Calculated properties

When amorphous zirconium-niobium-tungsten-silicon (53 at.% Zr, 9 at.% Nb, 5 at.% W and 33 at.% Si) is calculated with r2SCAN (remark: a learned potential made the glass), the mass density ρ_m is 6.489 g/cm^3, the average atomic coordination is 11.9, the mean bond distance is 3.022 Å and the formation energy relative to the pure elements is -0.471 eV atom⁻¹.
We ran r2SCAN+rVV10 on amorphous Si40.4O17.3N42.3 (remark: a learned potential made the glass) and found that its mass density ρ_m is 2.896 g/cm^3, its E-modulus is 201 GPa, its average cation coordination number is 4.01, its mean bond distance is 1.717 Å and its formation energy relative to the pure elements is -1.52 eV atom⁻¹.
When amorphous molybdenum-tungsten-silicon-boron (45 at.% Mo, 5 at.% W, 10 at.% Si and 40 at.% B) is calculated with r2SCAN (remark: a learned potential made the glass), the mass density ρ_m is 8.478 g/cm^3, the average atomic coordination is 10.9, the mean bond distance is 2.531 Å and the formation energy relative to the pure elements is -0.106 eV atom⁻¹.
We ran r2SCAN on amorphous W59B26Mo15 (remark: a learned potential made the glass) and found that its mass density ρ_m is 15.33 g/cm^3, its average atomic coordination is 11.9, its mean bond distance is 2.690 Å and its formation energy relative to the pure elements is 0.126 eV atom⁻¹.
We ran r2SCAN+rVV10 on amorphous Al47B34Si19 oxynitride with 5% N (remark: a learned potential made the glass) and found that its mass density ρ_m is 2.590 g/cm^3, its E-modulus is 95.9 GPa, its average cation coordination number is 3.90, its mean bond distance is 1.658 Å and its formation energy relative to the pure elements is -2.81 eV atom⁻¹.
When amorphous arsenic-selenium-sulfur (17 at.% As, 63 at.% Se and 20 at.% S) is calculated with r2SCAN+rVV10 (remark: a learned potential made the glass), the mass density ρ_m is 3.883 g/cm^3, the E-modulus is 12.9 GPa, the average atomic coordination is 2.17, the mean bond distance is 2.335 Å and the formation energy relative to the pure elements is 0.0418 eV atom⁻¹.
When amorphous germanium-tellurium-sulfur (48 at.% Ge, 14 at.% Te and 38 at.% S) is calculated with r2SCAN+rVV10 (remark: a learned potential made the glass), the mass density ρ_m is 4.196 g/cm^3, the E-modulus is 31.7 GPa, the average atomic coordination is 2.94, the mean bond distance is 2.451 Å and the formation energy relative to the pure elements is -0.116 eV atom⁻¹.
When amorphous Ca7La2Mg is calculated with r2SCAN (remark: a learned potential made the glass), the mass density ρ_m is 2.406 g/cm^3, the average atomic coordination is 12.3, the mean bond distance is 3.841 Å and the formation energy relative to the pure elements is 0.0787 eV atom⁻¹.
We ran r2SCAN+rVV10 on amorphous Hf55Ta45 oxide (remark: a learned potential made the glass) and found that its mass density ρ_m is 8.647 g/cm^3, its E-modulus is 119 GPa, its average cation coordination number is 6.16, its mean bond distance is 2.049 Å and its formation energy relative to the pure elements is -3.38 eV atom⁻¹.
We ran r2SCAN+rVV10 on amorphous (Hf0.66Ti0.19Zr0.15)O2 (remark: a learned potential made the glass) and found that its mass density ρ_m is 7.928 g/cm^3, its E-modulus is 145 GPa, its average cation coordination number is 6.28, its mean bond distance is 2.081 Å and its formation energy relative to the pure elements is -3.64 eV atom⁻¹.
We ran r2SCAN+rVV10 on amorphous silicon-tellurium-sulfur (12 at.% Si, 50 at.% Te and 38 at.% S) (remark: a learned potential made the glass) and found that its mass density ρ_m is 4.156 g/cm^3, its E-modulus is 17.0 GPa, its average atomic coordination is 2.39, its mean bond distance is 2.467 Å and its formation energy relative to the pure elements is -0.151 eV atom⁻¹.
We ran r2SCAN+rVV10 on amorphous Ge26Te45S29 (remark: a learned potential made the glass) and found that its mass density ρ_m is 4.496 g/cm^3, its E-modulus is 20.3 GPa, its average atomic coordination is 2.58, its mean bond distance is 2.493 Å and its formation energy relative to the pure elements is -0.0867 eV atom⁻¹.